Cd$_{2}$F$_{9}$HgTl$_{3}$ (P$\bar{3}$m1); HSE06; calculated least direct gap: 5.03 eV; calculated band gap with spin-orbit coupling: 4.54 eV; calculated least direct gap with spin-orbit coupling: 4.91 eV
Fr2S2O7 (P-1); r2SCAN; mean Bader basin volume (Fr): 41.0 Å³; mean Bader basin volume (S): 4.0 Å³; mean Bader basin volume (O): 17.9 Å³
Rb4AuO (Cmcm); r2SCAN+rVV10; states at Fermi level with spin-orbit coupling: 0.21 per eV per atom
HfZr2TiN (P4/mmm); r2SCAN; wavelength (dip in reflectance): 480 nm; reflectance (dip in reflectance): 45 %
IrPdRh$_{4}$ (P4/mmm); r2SCAN; states at the Fermi level per eV per atom of its element (Rh 4d): 1.54; states at the Fermi level per eV per atom of its element (Ir 5d): 0.85; states at the Fermi level per eV per atom of its element (Pd 4d): 1.26
Ga$_{8}$Ir$_{3}$Tb$_{3}$ (Immm); r2SCAN; interband ε2 (0.5 eV): 52; interband ε2 (0.75 eV): 33; interband ε2 (1 eV): 34; interband ε2 (1.25 eV): 25; interband ε2 (1.5 eV): 20; interband ε2 (2 eV): 20
monoclinic cobalt diantimonide (P2$_{1}$/c); r2SCAN; reflectance (450 nm): 58 %; reflectance (550 nm): 55 %; reflectance (633 nm): 54 %; reflectance (650 nm): 54 %
GeNa$_{2}$Se$_{4}$Th (P2/m); r2SCAN+rVV10; quadrupole coupling size (Ge): 9.41 MHz; highest NQR line (Ge): 1.57 MHz
BiMg$_{3}$Sb (P2$_{1}$/m); r2SCAN+rVV10; elastic constant (C44): 17.6 GPa; elastic constant (C55): 22.4 GPa; elastic constant (C66): 16.4 GPa; elastic constant (C15): -6.2 GPa; elastic constant (C25): -4.9 GPa; elastic constant (C35): -11.5 GPa
EuH2 (Pnma); r2SCAN; net magnetic moment: 2.3 μB/atom
MoTe$_{3}$ (P2$_{1}$/c); r2SCAN+rVV10; mean Bader basin volume (Mo): 16.1 Å³; mean Bader basin volume (Te): 31.6 Å³
B$_{2}$BiTi$_{5}$ (I4/mcm); r2SCAN; mean Bader basin volume (Ti): 11.7 Å³; mean Bader basin volume (B): 14.7 Å³; mean Bader basin volume (Bi): 33.1 Å³